Q: What does LDA give for AlLuLa2O6 in I4/m, No. 87?
A: The computed electronic band gap is 3.16 eV.

Q: What does WC give for TiCo5Pt4 in P4/mmm?
A: The net spin moment is 0.90 μ_B/atom.

Task: estimate the vdW-DF-cx result for Ru5Co4 in I4/mmm, No. 139 (+2% [110] uniaxial strain).
Answer: D(E) averaged from about 0.2 eV below to about 0.2 eV above EF 1.267 states/eV per atom

Task: estimate the rev-vdW-DF2 result for C2HgN2Se2 in C2/m, No. 12 (at 2 GPa).
Answer: mh* (harmonic average over directions) 0.804 m0

Q: What does r²SCAN give for UBa2Na2O2S4 in P-1, No. 2 ((001)-plane biaxial strain: +4.5%)?
A: The cell parameter a is 6.676 angstrom, the unit-cell parameter b is 7.044 angstrom, the c-axis lattice parameter is 6.615 angstrom, the D_calc is 4.403 g/cc, the average nearest-neighbor distance is 2.467 angstrom and the shortest Na nearest-neighbour distance is 2.569 angstrom.

Q: What does PBEsol give for Ni2LaCaSi4 in Amm2, No. 38?
A: The minimum optical phonon frequency ω_min at the Γ point (imaginary modes negative) is 117.7 cm⁻¹.

Q: What does r²SCAN give for CuSc6TeSe in P-62m, No. 189?
A: The D(E) averaged from about 0.4 eV below to about 0.4 eV above EF is 1.012 states/eV per atom.

Q: What does PBEsol give for K2HgSiTe4 in I-42m (-0.75% uniaxial strain along [001])?
A: The volume is 31.9 A^3/atom.

Task: estimate the r²SCAN result for VGa3O7 in R3m, No. 160.
Answer: formation energy -2.22 eV/atom

Task: estimate the MS2 result for ScFeSi in Pnma.
Answer: computed electronic band gap 0.00 eV

Task: estimate the r²SCAN result for Mn3Ti5 in P4/mmm, No. 123.
Answer: R at 589 nm 54.79 %, refractive index at 589 nm 4.460, absorption index k at 589 nm 3.106, refractive index at 193 nm 0.657 and absorption index k at 193 nm 2.438

Task: estimate the SCAN+rVV10 result for Ni7Ge in Fm-3m, No. 225.
Answer: net spin moment 0.49 μ_B/atom